Computed values

When the gas-phase EI fragmentation CF$_{2}$ClBr + e⁻ → [CFClBr]⁺ + F + 2e⁻ is calculated with ωB97M-V//ωB97X-D3(BJ), the thermochemical reaction threshold ΔE(0 K) is 12.93 eV.
When the gas-phase dissociative ionization e⁻ + SiH2(nPr) → SiH2⁺ + nPr + 2 e⁻ is calculated with CCSD(T)//ωB97X-D3(BJ) (remark: not checked against measurements), the thermochemical reaction threshold ΔE(0 K) is 11.70 eV.
We ran r2SCAN-D4//ωB97X-D3(BJ) on the electron-induced fragmentation of a free ZnCl(OSiH$_{3}$) molecule into ZnCl + SiH$_{3}$O⁺ + 2e⁻ with the ion in a rearranged structure (remark: not checked against measurements) and found that its thermochemical reaction threshold ΔE(0 K) is 10.57 eV.
We ran CCSD(T)//ωB97X-D3(BJ) on the gas-phase ion-pair formation e⁻ + [AlBr3]2 → AlBr3⁺ + AlBr3⁻ + e⁻ (remark: not checked against measurements) and found that its thermochemical reaction threshold ΔE(0 K) is 10.20 eV.
When the gas-phase dissociative electron attachment e⁻ + BH(OH2) → BH⁻ + H2O is calculated with PBE0-D3(BJ)//ωB97X-D3(BJ) (remark: not checked against measurements; a structure keeps a stray imaginary mode; the neutral has a lower form), the thermochemical reaction threshold ΔE(0 K) is 0.09 eV.
When the gas-phase dissociative electron attachment e⁻ + AsH(NH2) → AsH⁻ + NH2 is calculated with PBE0-D3(BJ)//ωB97X-D3(BJ) (remark: not checked against measurements), the thermochemical reaction threshold ΔE(0 K) is 1.71 eV.
When F⁺ fragment ion production via e⁻ + WF$_{3}$(OH) → WF$_{2}$(OH) + F⁺ + 2e⁻ in the gas phase is calculated with PBE0-D3(BJ)//ωB97X-D3(BJ) (remark: not checked against measurements; a ground state's spin is unsure), the thermochemical reaction threshold ΔE(0 K) is 22.70 eV.
We ran r2SCAN-D4//ωB97X-D3(BJ) on the reaction CF$_{3}$OCF=CF$_{2}$(g) + e⁻ → CF$_{3}$OCCF$_{2}$(g) + F⁺(g) + 2e⁻ (parent molecule: perfluoro(methyl vinyl ether)) and found that its thermochemical reaction threshold ΔE(0 K) is 22.65 eV.
We ran ωB97M-V//ωB97X-D3(BJ) on the gas-phase dissociative ionization e⁻ + EtNH2 → CH2NH2⁺ + CH3 + 2 e⁻ (parent molecule: ethylamine) and found that its thermochemical reaction threshold ΔE(0 K) is 9.71 eV.
When the gas-phase ion-pair formation e⁻ + SnMe(CF3) → SnMe⁺ + CF3⁻ + e⁻ is calculated with ωB97M-V//ωB97X-D3(BJ) (remark: not checked against measurements), the thermochemical reaction threshold ΔE(0 K) is 7.42 eV.
We ran B2GP-PLYP-D3(BJ)//ωB97X-D3(BJ) on the gas-phase EI fragmentation MoOS + e⁻ → [MoS]⁺ + O + 2e⁻ (remark: not checked against measurements; spin-contaminated) and found that its thermochemical reaction threshold ΔE(0 K) is 14.01 eV.
When e + RhBr → Rh+ + Br- + e (ion-pair production, gas phase) is calculated with B2GP-PLYP-D3(BJ)//ωB97X-D3(BJ) (remark: not checked against measurements; an atom's spin-orbit lowering may be too small), the thermochemical reaction threshold ΔE(0 K) is 7.23 eV.